DFT results

Task: estimate the MACE-MPA-0 (machine-learned potential) result for Rh₂Co intermetallic [C2/m] (+1.5% uniaxial deformation along [010], cell otherwise fixed).
Answer: strain energy 3.902 meV/atom and σ (uniaxial, tension positive) 6.106 GPa

Q: What does HLE17 give for C₄H₁₂I₄N₂ [P-1] (at 3 GPa) (remark: doubtful)?
A: The electron band mass is 1.85 m₀.

Task: estimate the vdW-DF result for In₄N₂PAs [Pmm2] (at 1.5 GPa).
Answer: calculated band gap 0.00 eV

Task: estimate the DFT (PBEsol) result for LuTi2FeN [P4/mmm] (at 3 GPa).
Answer: volume 14.5 Å^3/atom

Q: What does PBEsol+D3 give for Li2TlGaSe4 [Aem2] (remark: doubtful: it includes the strain energy of another functional's geometry)?
A: The ΔE relative to the I-4 configuration is 30.58 meV/atom.

Q: What does DFT (PBEsol) give for CaAgPb₂ intermetallic [P4/nmm]?
A: The Hill-averaged shear modulus GH is 15.46 GPa, the Hill-averaged Young's modulus is 41.84 GPa, the elastic stiffness c11 is 70.90 GPa, the elastic stiffness c12 is 33.53 GPa, the elastic stiffness c13 is 38.12 GPa and the elastic stiffness c33 is 65.71 GPa.

Q: What does DFT (r2SCAN) give for tantalum titanium oxide (Ta₂TiO₆) [C2/m] (C2/m atomic arrangement with 33% mixed pairs)?
A: The ρ_calc is 8.157 g/cm³, the mean nearest-neighbour (NN) spacing is 1.986 angstrom, the lattice parameter a is 9.080 angstrom, the unit-cell parameter b is 6.737 angstrom, the lattice parameter c is 7.481 angstrom and the ∠(a, c) of the conventional cell is 115.8 deg.

Task: estimate the DFT (r2SCAN) result for KAsHf2O6 [Amm2] (at 9 GPa).
Answer: calculated band gap 3.93 eV

Task: estimate the MVS result for Zr2W2N3 [C2/m].
Answer: calculated band gap 0.00 eV

Task: estimate the r²SCAN+rVV10 result for NiN₄H₆O₄ [C2/m] (at 6 GPa) (remark: doubtful).
Answer: harmonic mean of the directional hole effective masses 6.476 m₀

Task: estimate the hybrid DFT (HSE06) result for BaRu3Cu2 [P6/mmm].
Answer: formation energy per atom 0.43 eV atom⁻¹

Q: What does DFT (r2SCAN) give for Pd₂₀AgAu₃ intermetallic [I4/mmm] (under uniaxial strain of +2.4% in the [110] direction)?
A: The average strain perpendicular to the loading direction is -1.028 %.

Task: estimate the DFT (PBEsol) result for MnNi₂Co₃ intermetallic [C2/m] (remark: without LO-TO splitting).
Answer: highest phonon wavenumber at q = 0 (without LO–TO splitting) 282 cm-1

Task: estimate the hybrid DFT (HSE06) result for uranium nickel phosphide (UNi₂P₂) [I4/mmm] (+2.25% uniaxial deformation along [110], cell otherwise fixed).
Answer: N(E) within ~0.2 eV of EF 0.305 states/eV per atom, spin polarization around the Fermi energy 16.57 % and largest atomic spin magnetic moment 2.072 μB

Q: What does hybrid DFT (HSE06) give for Cd3Zn2Te4Se [Cm] (at 6 GPa)?
A: The lattice parameter a is 14.20 angstrom, the unit-cell parameter b is 4.285 angstrom, the lattice parameter c is 10.62 angstrom, the ρ_calc is 6.240 g/cm³, the mean nearest-neighbour (NN) spacing is 2.574 angstrom and the minimum first-shell distance around Zn is 2.404 angstrom.

Q: What does hybrid DFT (HSE06) give for rubidium silver fluoride (Rb₂AgF₅) [P4/mmm] (remark: doubtful)?
A: The calculated band gap is 0.41 eV.